First-principles data

orthorhombic NaHgPO₄ [Cmcm, No. 63] | DFT-r2SCAN | calculated band gap Eg: 2.20 eV
tetragonal Ba₃In₂O₅Cl₂ [I4/mmm, No. 139] | DFT-r2SCAN | calculated band gap Eg: 2.18 eV
2H-LiTaS₂ | DFT-HSE06 | calculated band gap Eg: 1.14 eV
orthorhombic TaVO₅ [Pnma, No. 62] | DFT-r2SCAN | calculated band gap Eg: 2.56 eV